Simulation summary

HSE06 ΔSCF on HSE06+D3(BJ) geometries predicts that an O atom (bonded to 3 Hf at 1.98 to 2.18 Å; 5.1 Å from the defect's centre; 3.3 Å into the amorphous HfO2 from the interface) at a Se vacancy with added 2 F (charge -1; spin moment 1 μB; 1.3 Å into the monolayer WSe2 from the interface) in a stack of amorphous HfO2/monolayer WSe2 stack (remark: atoms' shifts narrowly missed their lab check; one small model of the interface; the mean of any spin-split line) has a ΔE_B(O 1s) relative to the same atom in the defect-free system of -0.68 eV.
LAK ΔSCF on r²SCAN geometries gives an O atom (neighbours Ga at 1.91 Å (which has 4 O), Zn at 1.96 Å (3 O), Zn at 2.07 Å (4 O), Zn at 2.14 Å (4 O); 3.06 Å from the defect) at an O vacancy with one H 2.2 Å away (charge -1; as H on metal; the missing O was bonded to 1 Ga and 3 Zn; the metals nearest to the vacant site are Ga at 1.5 Å, Zn at 1.7 Å, Zn at 1.8 Å, Zn at 2.0 Å and Ga at 3.3 Å) in a-GaZnO (Ga:Zn = 1:1) (remark: not checked against measurements; a learned potential made the glass; metals trap two of the electrons; without the cell's charged background, about 0.2 eV higher per unit of positive charge) an E_B(O 1s) − ⟨E_B(O 1s, defect-free film)⟩ of 0.35 eV.
r²SCAN ΔSCF on HSE06 geometries gives an O atom (bonded to 1 Si at 1.69 Å and 2 Hf at 2.13 to 2.19 Å; 5.4 Å from the defect's centre; 3.1 Å into the amorphous HfSiO4 from the interface) at an O vacancy (charge 0; 2.8 Å into the amorphous HfSiO4 from the interface) in a stack of HfSiO4 on Si(001) (remark: atoms' shifts narrowly missed their lab check; one small model of the interface; includes a wider rearrangement of the stack; atoms move off their sites) a ΔE_B(O 1s) relative to the same atom in the defect-free system of 1.09 eV.
PBEsol ΔSCF on r²SCAN+rVV10 geometries gives an O atom (in a molecule with no bond to the surface; bonded to C and Si; accepting an H bond from O; one of 3 alike) of intact adsorbed Si(nPr)(OMe)3 on (101) surface of α-cristobalite SiO2 with a single-silanol density of 4.9 nm⁻² (0.61 nm⁻² coverage) (remark: not checked against measurements) a core-level O 1s binding-energy shift (relative to O bonded to C and Si in gaseous Si(nPr)(OMe)3) of 0.71 eV.
r²SCAN ΔSCF predicts that the In_Hf-In_Hf complex in monoclinic HfO2 (charge 0, atom: O with 1 O at 1.50 Å, 1 In at 2.16 Å and 1 Hf at 2.22 Å, 2.2 Å from the defect) (remark: such values missed their lab check) has an O 1s core-level shift relative to the same site in the perfect crystal of 2.35 eV, a ΔE_B(O 1s) relative to the perfect-crystal O site average of 2.10 eV, an O 1s initial-state CLS vs. the equivalent site in defect-free bulk of 2.42 eV and a final-state contribution to the O 1s core-level shift relative to the same site in the perfect crystal of -0.07 eV.
HSE06 ΔSCF on r²SCAN+rVV10 geometries predicts that an O atom (bonded to H and C; accepting an H bond from O, donating 2 H bonds to O) of intact adsorbed acetylacetone (enol) on hydroxylated anatase TiO2 (001) facet with 4.7 singly coordinated OH groups per nm² (0.78 nm⁻² coverage) (remark: not checked against measurements; the real surface's full reconstruction is left out) has an O 1s core-level shift (CLS) vs. O bonded to H and C in gas-phase Hacac of 0.40 eV.
HSE06 ΔSCF on r²SCAN geometries predicts that an O atom (of a hydroxyl; neighbours In at 2.15 Å (which has 5 O), In at 2.34 Å (6 O), In at 2.37 Å (6 O); H at 0.975 Å; 0.98 Å from the defect) at interstitial H (charge -1; as a hydroxyl; nearest metals In at 2.5 Å, In at 2.5 Å, In at 2.8 Å, In at 3.0 Å and In at 3.3 Å) in a-InGaO (In:Ga = 3:1) (remark: a learned potential made the glass; it may ionize in a larger cell; metals trap two of the electrons, and in HSE06 such forms are almost never as stable as charge +1; includes a lasting rearrangement of the glass; without the cell's charged background, about 0.2 eV higher per unit of positive charge) has an E_B(O 1s) − ⟨E_B(O 1s, defect-free film)⟩ of 1.57 eV.
r²SCAN ΔSCF gives an O atom (of a hydroxyl; neighbours Zn at 1.89 Å (which has 4 O), Zn at 1.89 Å (4 O); H at 0.992 Å; 0.99 Å from the defect) at interstitial H (charge +1; as a hydroxyl; nearest metals Zn at 2.3 Å, Ga at 2.4 Å, Zn at 2.5 Å, Ga at 2.7 Å and Ga at 3.2 Å) in a-GaZnO (Ga:Zn = 2:1) (remark: a learned potential made the glass; includes a lasting rearrangement of the glass; without the cell's charged background, about 0.2 eV higher per unit of positive charge) an E_B(O 1s) − ⟨E_B(O 1s, defect-free film)⟩ of 0.71 eV.
HSE06 ΔSCF on r²SCAN geometries gives the Zn_Cu-Zn_Cu complex in cuprite Cu2O (charge 0, atom: O with 3 Cu at 1.82 to 1.89 Å and 1 Zn at 1.96 Å, 2.0 Å from the defect) (remark: such values missed their lab check) an O 1s core-level binding energy shift from the defect-free crystal of -0.50 eV.
r²SCAN ΔSCF predicts that the H_i-Be_Ga complex in monoclinic Ga2O3 (charge 0, on the Ga site with 4 O at 1.84 to 1.87 Å, atom: O with 1 H at 0.97 Å, 1 Be at 1.94 Å and 2 Ga at 2.08 Å, 1.0 Å from the defect) (remark: such values missed their lab check) has an O 1s core-level shift relative to the same site in the perfect crystal of 1.67 eV, a ΔE_B(O 1s) relative to the perfect-crystal O site average of 1.44 eV, an O 1s initial-state CLS vs. the equivalent site in defect-free bulk of 1.14 eV and a final-state contribution to the O 1s core-level shift relative to the same site in the perfect crystal of 0.53 eV.
HSE06 ΔSCF on r²SCAN geometries gives an O atom (of a hydroxyl; neighbours In at 2.15 Å (which has 6 O), In at 2.17 Å (5 O), In at 2.40 Å (6 O); H at 0.994 Å; 0.99 Å from the defect) at interstitial H (charge +1; as a hydroxyl; nearest metals In at 2.6 Å, Ga at 2.6 Å, In at 2.7 Å, In at 3.1 Å and In at 3.2 Å) in amorphous In-Ga-Zn-O (In:Ga:Zn = 2:1:3) (remark: a learned potential made the glass; includes a lasting rearrangement of the glass; without the cell's charged background, about 0.2 eV higher per unit of positive charge) an E_B(O 1s) − ⟨E_B(O 1s, defect-free film)⟩ of 1.27 eV.
r²SCAN ΔSCF on HSE06 geometries gives an O atom (bonded to 2 Al at 1.75 to 1.85 Å and 1 Ga at 1.96 Å; 3.9 Å from the defect's centre; 1.1 Å into the amorphous Al2O3 from the interface at the Ga face (0001) of GaN) at an N vacancy (charge +3; 1.5 Å into the GaN from the interface at the Ga face (0001) of GaN) in a stack of Al2O3-on-GaN heterostructure with (0001) substrate orientation (remark: atoms' shifts narrowly missed their lab check; one small model of the interface; the glass has partly ordered; includes a wider rearrangement of the stack; atoms move off their sites) a ΔE_B(O 1s) relative to the same atom in the defect-free system of 1.82 eV.
r²SCAN ΔSCF on HSE06 geometries gives an O atom (bonded to 3 Al at 1.74 to 2.00 Å; 5.4 Å into the amorphous Al2O3 from the interface) in a stack of Al2O3 on Ga-terminated GaSb(001) (remark: atoms' shifts narrowly missed their lab check; one small model of the interface) a core-level shift (CLS) of O 1s from its mean binding energy at interior sites of the amorphous Al2O3 of 0.02 eV.
HSE06 ΔSCF on r²SCAN geometries predicts that an O atom (neighbours Ga at 1.86 Å (which has 4 O), Ga at 1.89 Å (5 O), In at 2.13 Å (4 O); 3.47 Å from the defect) at interstitial H (charge -1; as H on metal; nearest metals Ga at 1.6 Å, In at 1.9 Å, Ga at 2.9 Å, Ga at 3.3 Å and In at 3.6 Å) in a-InGaO (In:Ga = 1:2) (remark: not checked against measurements; a learned potential made the glass; usually not the lowest form at this charge; without the cell's charged background, about 0.2 eV higher per unit of positive charge) has an E_B(O 1s) − ⟨E_B(O 1s, defect-free film)⟩ of 0.32 eV.
PBEsol ΔSCF on HSE06 geometries predicts that an O atom (bonded to 1 Zn at 1.95 Å and 2 Hf at 2.09 to 2.16 Å; 3.1 Å from the defect's centre; 0.2 Å into the amorphous HfO2 from the interface) at interstitial O (charge -2; 0.8 Å into the amorphous In3GaZn2O8 from the interface) in a stack of amorphous HfO2 on amorphous In3GaZn2O8 (remark: atoms' shifts narrowly missed their lab check; one small model of the interface; includes a wider rearrangement of the stack) has a ΔE_B(O 1s) relative to the same atom in the defect-free system of -0.20 eV, an initial-state contribution to the O 1s core-level shift relative to the same atom without the defect of -0.17 eV and an O 1s chemical shift due to final-state effects, relative to the same atom in the defect-free system of -0.03 eV.
LAK ΔSCF on r²SCAN geometries gives an O atom (of a hydroxyl; neighbours Ga at 1.96 Å (which has 5 O), Ga at 2.28 Å (5 O), In at 2.28 Å (6 O); H at 0.990 Å; 0.99 Å from the defect) at interstitial H (charge +1; as a hydroxyl; nearest metals Ga at 2.4 Å, In at 2.6 Å, Ga at 2.7 Å, In at 2.7 Å and Ga at 2.8 Å) in a-InGaO (In:Ga = 2:1) (remark: a learned potential made the glass; without the cell's charged background, about 0.2 eV higher per unit of positive charge) an E_B(O 1s) − ⟨E_B(O 1s, defect-free film)⟩ of 2.08 eV.
r²SCAN ΔSCF on HSE06+D3(BJ) geometries predicts that an O atom (bonded to 2 Hf at 1.91 to 1.97 Å with an angle of 122°; 2.3 Å from the defect's centre; 1.2 Å into the amorphous HfO2 from the interface) at an O vacancy (charge +2; 3.2 Å into the amorphous HfO2 from the interface) in a stack of amorphous HfO2 on monolayer WS2 (remark: atoms' shifts narrowly missed their lab check; one small model of the interface) has a ΔE_B(O 1s) relative to the same atom in the defect-free system of 0.98 eV.
PBEsol ΔSCF on r²SCAN geometries gives Pd_Ge in rutile GeO2 (charge 0, atom: O with 2 Ge at 1.86 to 1.89 Å and 1 Pd at 1.96 Å, 2.0 Å from the defect) (remark: such values missed their lab check) an O 1s core-level binding energy shift from the defect-free crystal of -0.15 eV.
LAK ΔSCF on r²SCAN geometries predicts that an O atom (neighbours Zn at 1.97 Å (which has 4 O), In at 2.18 Å (5 O), In at 2.20 Å (6 O), In at 2.25 Å (6 O)) in amorphous In-Ga-Zn-O (In:Ga:Zn = 5:1:3) (defect-free quenched configuration #5) (remark: not checked against measurements; a learned potential made the glass) has an E_B(O 1s) − ⟨E_B(O 1s, defect-free film)⟩ of -0.19 eV.
HSE06 ΔSCF on r²SCAN geometries predicts that an O atom (neighbours Ga at 1.82 Å (which has 4 O), Ga at 1.89 Å (5 O), Ga at 1.89 Å (4 O); 3.89 Å from the defect) at interstitial H (charge -1; as H on metal; nearest metals Ga at 1.6 Å, Ga at 2.3 Å, Ga at 2.4 Å, Ga at 2.9 Å and In at 3.2 Å) in a-InGaO (In:Ga = 1:5) (remark: not checked against measurements; a learned potential made the glass; usually not the lowest form at this charge; without the cell's charged background, about 0.2 eV higher per unit of positive charge) has an E_B(O 1s) − ⟨E_B(O 1s, defect-free film)⟩ of 0.07 eV.
HSE06 ΔSCF on r²SCAN geometries gives an O atom (neighbours Zn at 2.07 Å (which has 4 O), Zn at 2.12 Å (4 O), In at 2.16 Å (5 O), In at 2.20 Å (5 O); 3.0 Å from the defect) at an O vacancy holding one H (charge +1; as H on metal; the missing O was bonded to 1 In and 3 Zn; nearest metals Zn at 1.9 Å, Zn at 2.0 Å, In at 2.3 Å, Zn at 2.6 Å and Zn at 3.4 Å) in a-InZnO (In:Zn = 1:2) (remark: not checked against measurements; a learned potential made the glass; without the cell's charged background, about 0.2 eV higher per unit of positive charge) an E_B(O 1s) − ⟨E_B(O 1s, defect-free film)⟩ of -0.24 eV.
PBEsol ΔSCF on HSE06 geometries gives an O atom (bonded to 2 Al at 1.76 to 1.78 Å and 1 Ga at 1.85 Å; 2.0 Å from the defect's centre; 0.5 Å into the amorphous Al2O3 from the interface) at an O vacancy (charge +2; 1.9 Å into the amorphous Al2O3 from the interface) in a stack of amorphous Al2O3 on amorphous InGa3Zn2O8 (remark: atoms' shifts narrowly missed their lab check; one small model of the interface) a ΔE_B(O 1s) relative to the same atom in the defect-free system of 0.91 eV, an initial-state contribution to the O 1s core-level shift relative to the same atom without the defect of 0.92 eV and an O 1s chemical shift due to final-state effects, relative to the same atom in the defect-free system of -0.01 eV.
HSE06 ΔSCF on r²SCAN geometries gives an O atom (neighbours Zn at 1.97 Å (which has 4 O), In at 2.05 Å (4 O), In at 2.17 Å (6 O), Zn at 2.44 Å (5 O); 2.22 Å from the defect) at an O vacancy (charge +2; the missing O was bonded to 2 In, 1 Ga and 1 Zn; nearest metals Zn at 2.0 Å, Ga at 2.5 Å, In at 2.6 Å, In at 2.7 Å and Ga at 2.8 Å) in amorphous In-Ga-Zn-O (In:Ga:Zn = 2:1:2) (remark: not checked against measurements; a learned potential made the glass; without the cell's charged background, about 0.2 eV higher per unit of positive charge) an E_B(O 1s) − ⟨E_B(O 1s, defect-free film)⟩ of -0.02 eV.
PBEsol ΔSCF on HSE06 geometries predicts that an O atom (bonded to 3 Al at 1.76 to 1.99 Å; 2.4 Å from the defect's centre; 5.1 Å into the amorphous Al2O3 from the interface) at an O vacancy (charge 0; 6.7 Å into the amorphous Al2O3 from the interface) in a stack of Al2O3 on (001)-oriented Si (remark: atoms' shifts narrowly missed their lab check; one small model of the interface; includes a wider rearrangement of the stack) has an O 1s XPS peak shift toward higher binding energy from the average position inside the amorphous Al2O3 before the defect is introduced of -0.49 eV, an initial-state contribution to the O 1s core-level shift relative to the mean line position inside defect-free amorphous Al2O3 of -0.35 eV and a ΔBE(O 1s), final-state component, w.r.t. avg. BE inside defect-free a-Al2O3 of -0.14 eV.
PBEsol ΔSCF on HSE06 geometries predicts that an O atom (bonded to 3 Si at 1.72 to 1.84 Å; 4.8 Å from the defect's centre; 5.9 Å into the amorphous SiO2 from the other interface) at an O vacancy (charge +2; 4.6 Å into the amorphous SiO2 from the interface) in a stack of SiO2/4H-SiC(1-100) interface (remark: atoms' shifts narrowly missed their lab check; one small model of the interface; atoms move off their sites; not converged with the cell's size) has an O 1s XPS peak shift toward higher binding energy from the average position inside the amorphous SiO2 before the defect is introduced of 2.81 eV and an initial-state contribution to the O 1s core-level shift relative to the mean line position inside defect-free amorphous SiO2 of 3.13 eV.
r²SCAN ΔSCF gives an O atom (neighbours Ga at 2.01 Å (which has 4 O), Zn at 2.05 Å (4 O), Zn at 2.06 Å (4 O), In at 2.23 Å (6 O); 2.28 Å from the defect) at an O vacancy (charge +2; the missing O was bonded to 2 Ga and 2 Zn; nearest metals Ga at 1.7 Å, Zn at 2.1 Å, Ga at 2.5 Å, Zn at 2.7 Å and Ga at 3.1 Å) in amorphous InGaZnO4 of low density (4.75 g/cm³) (remark: not checked against measurements; a learned potential made the glass; includes a lasting rearrangement of the glass; without the cell's charged background, about 0.2 eV higher per unit of positive charge) an E_B(O 1s) − ⟨E_B(O 1s, defect-free film)⟩ of 0.48 eV.
HSE06 ΔSCF on r²SCAN+rVV10 geometries gives an O atom (in C6H14O3V; bonded to V) of the adsorbed product of the step Si-H* + VO(OiPr)3 → Si-VO(OiPr)2* + iPrOH on H–Si(100)(2×1) with one Si–H bond per dimer atom (0.85 nm⁻² coverage) (remark: not checked against measurements; the product may have lower forms; less sure, as electrons probably drifted into a level that the hole pulls down) a core-level O 1s binding-energy shift (relative to O bonded to V in gaseous VO(OiPr)3) of -1.44 eV.
LAK ΔSCF on r²SCAN geometries predicts that an O atom (neighbours Zn at 1.87 Å (which has 4 O), Ga at 1.90 Å (3 O), In at 2.04 Å (5 O); 3.27 Å from the defect) at an O vacancy (charge 0; the missing O was bonded to 2 Ga and 1 Zn; nearest metals Zn at 1.6 Å, Ga at 1.7 Å, Ga at 2.3 Å, Ga at 2.8 Å and Zn at 3.7 Å) in amorphous In-Ga-Zn-O (In:Ga:Zn = 1:2:1) (remark: not checked against measurements; a learned potential made the glass) has an E_B(O 1s) − ⟨E_B(O 1s, defect-free film)⟩ of -0.25 eV.
r²SCAN ΔSCF on HSE06 geometries gives an O atom (bonded to 1 Al at 1.78 Å and 2 Ga at 1.85 to 2.02 Å; 1.9 Å from the defect's centre; 0.7 Å into the amorphous Al2O3 from the interface) at an O vacancy (charge +2; 0.8 Å into the β-Ga2O3 from the interface) in a stack of amorphous Al2O3 on β-Ga2O3(-201) (remark: atoms' shifts narrowly missed their lab check; one small model of the interface; the glass has partly ordered; includes a wider rearrangement of the stack) a ΔE_B(O 1s) relative to the same atom in the defect-free system of 0.58 eV.
r²SCAN ΔSCF gives an O atom (neighbours Zn at 1.86 Å (which has 4 O), Zn at 2.01 Å (5 O), In at 2.12 Å (5 O), In at 2.27 Å (5 O); 2.72 Å from the defect) at an O vacancy (charge 0; the missing O was bonded to 2 In and 2 Zn; nearest metals In at 1.6 Å, Zn at 1.9 Å, In at 2.2 Å, Zn at 2.7 Å and In at 3.8 Å) in a-InZnO (In:Zn = 5:1) (remark: not checked against measurements; a learned potential made the glass; it may ionize in a larger cell) an E_B(O 1s) − ⟨E_B(O 1s, defect-free film)⟩ of 0.40 eV.
PBEsol ΔSCF on r²SCAN geometries gives the V_Y-Al_Y complex in cubic Y2O3 [Ia-3, cubic] (charge -3, on the Y site with 6 O at 2.28 Å and the Y site with 6 O at 2.25 to 2.33 Å, atom: O with 1 Al at 1.77 Å and 2 Y at 2.18 to 2.37 Å, 1.8 Å from the defect) (remark: such values missed their lab check) an O 1s core-level binding energy shift from the defect-free crystal of -0.95 eV.
HSE06 ΔSCF gives an O atom (bonded to 2 Ge at 1.76 to 1.77 Å with an angle of 154°; 1.8 Å from the defect's centre; 0.5 Å into the Ge from the interface) at a Ge dangling bond (backed by two Ge and one O) (charge 0; spin moment 1 μB; 0.8 Å into the Ge from the interface) in a stack of GeO2 on Ge(001) (remark: atoms' shifts narrowly missed their lab check; one small model of the interface; the mean of any spin-split line) a ΔE_B(O 1s) relative to the same atom in the defect-free system of -0.07 eV.